Crystal	Space group	Theory	Electron DOS mass m$_{de}$ [mₑ]	Effective conduction band density of states (300 K) [per cm³]	Energy of the next same-spin conduction band above the lowest conduction band [eV]	Valence-band hole effective mass [mₑ]	Effective hole mass for density of states calculations [mₑ]	Effective density of states in the valence band at room temperature [per cm³]
NpTaO$_{4}$	P2/c	r²SCAN	4.2	2.2e+20	0.11	13	13	1.1e+21